First-principles data

r²SCAN on HSE06 geometries gives a Ga substitutional on Sn complexed with a Sb substitutional on Sn (GaSn–SbSn) in cassiterite (SnO₂) (charge +1, spin 1/2, about Cs symmetry, nucleus: O with 1 Ga at 2.16 Å and 2 Sn at 2.18 to 2.21 Å, with the most spin) a ¹⁷O NQCC of -8.99 MHz and a spin density integrated over the atom's Voronoi cell of 0.705 electrons.